First-principles data

Crystal & Space group & Case & Theory & Remark & Result \\
\hline
Mg3Te2Se & Cc & Na interstitial & a hydrogen-like model (on r²SCAN+rVV10's band mass) & a hydrogen-like estimate & EC − ED 0.06 eV; deepest defect level measured from the nearest band edge 0.06 eV \\
(111) Th3Ge2 surface & P4/mbm & - & DFT (r2SCAN) & - & E_vac − EF 3.53 eV \\
(114) La3Ga4Ge4 surface & Immm & - & r²SCAN+rVV10 & - & surface energy 0.81 J/m2 \\
AgCu23Ta8Se32 & P-42m & - & r²SCANh & - & V/N 23.3 Å3/atom \\